## NiSbBO5 (C2/c)
r2SCAN+U results
hole eff. mass (14° from bc-plane normal): 1.4 m0
mh* (∥ b): 4.2 m0
hole eff. mass (14° from c): 4.3 m0

## Na3Pa2TaN6 (sodium protactinium tantalum nitride) (#12)
DFT (r2SCAN) results
effective hole mass parallel to a: 0.97 m0
mh* (∥ b): 1.4 m0
effective hole mass along the ab-plane normal: 6.3 m0

## NaTl(BH4)2 (#166)
DFT (r2SCAN) results
valence-band hole effective mass within the ab plane: 1.1 m0
hole eff. mass (c direction): 0.72 m0

## Ba2CrTaO6 (P63/mmc)
r2SCAN+U results
valence-band hole effective mass within the ab plane: 5.5 m0

## Li8ThO6 (lithium thorium oxide) (#148)
DFT (r2SCAN) results
valence-band hole effective mass within the ab plane: 3.2 m0
hole eff. mass (c direction): 2.9 m0

## SrGa2SnO6 (R-3)
DFT (r2SCAN) results
valence-band hole effective mass within the ab plane: 2.8 m0
hole eff. mass (c direction): 26 m0

## SrPa2PuO8 (I-4m2)
DFT (r2SCAN) results
valence-band hole effective mass within the ab plane: 1.7 m0
hole eff. mass (c direction): 26 m0

## gamma-antimony trioxide
DFT (r2SCAN) results
effective hole mass parallel to a: 1.6 m0
hole eff. mass (c direction): 1.8 m0
mh* (∥ b): 8.4 m0